Simulation summary

thermal ALD of TiSi$_2$ with TiBr$_4$ precursor followed by SiH$_2$I$_2$ co-reactant on TiSi$_2$(021) (C49 phase, Si termination, a < c < b), doses: 10 Pa for 2 s then 100 Pa for 10 s, with 5 s purges by a mean-field microkinetic model on optB88-vdW//rev-vdW-DF2 (worse than guessing on published processes) (remark: this model missed its lab check; some by-products' volatility is assumed; etching; that may be false, as this functional puts deposition too far uphill) → net growth per cycle (GPC) of Si at 400 °C -0.31 atoms/nm², net growth per cycle (GPC) of Ti at 400 °C -0.15 atoms/nm²
AB-type thermal ALD of TiSi (A = TiBr$_4$, B = SiH$_3$CH$_3$) on Si-terminated TiSi(210) (lattice constants b < c < a), doses: 10 Pa for 2 s then 100 Pa for 10 s, with 5 s purges by a mean-field microkinetic model on r2SCAN+rVV10//rev-vdW-DF2 (worse than guessing on published processes) (remark: this model missed its lab check; saturation is unsure, as dense layers rebuild the surface; no growth of TiSi, with solid C favoured; that may be false, as this functional puts deposition too far uphill; not yet steady) → net growth per cycle (GPC) of Si at 100 °C 0.0091 atoms/nm², net growth per cycle (GPC) of Ti at 100 °C 0.00 atoms/nm²